- Hf4FePt (P4/mcc): vdW-DF3-opt2 electronic density of states near the Fermi level (within about 0.4 eV) 1.049 states/eV per atom
- Ca4MgIn3 (R-3m), Hg substituting for In (Hg_In) (14-fold site), 1 in 12: GGA-PBEsol electronic density of states near the Fermi level (within about 0.4 eV) 0.517 states/eV per atom
- Mg2FeCu7In2 (Cmm2), close pair: r2SCAN meta-GGA electronic density of states near the Fermi level (within about 0.4 eV) 0.446 states/eV per atom, spin polarization near E_F -13.81 %, net spin magnetization integrated over the cell 5.815 Bohr magnetons, largest single-site spin moment (m_max) 2.971 Bohr magnetons
- FeCo5Ga6 (Immm): r2SCAN meta-GGA electronic density of states near the Fermi level (within about 0.4 eV) 0.401 states/eV per atom
- Ca5InSi2 (Fmmm): r²SCAN+SOC electronic density of states near the Fermi level (within about 0.4 eV) 0.561 states/eV per atom
- TaMoRu3Pt3 (P-6m2), Pd substituting for Pt, 1 in 9: r2SCAN meta-GGA electronic density of states near the Fermi level (within about 0.4 eV) 0.596 states/eV per atom
- Fe6SiSn2 (P-62m): SCAN electronic density of states near the Fermi level (within about 0.4 eV) 0.597 states/eV per atom, spin polarization near E_F -54.35 %, largest single-site spin moment (m_max) 2.534 Bohr magnetons
- Ba2TiNbO6 (P4/mmm): SCAN electronic density of states near the Fermi level (within about 0.4 eV) 0.208 states/eV per atom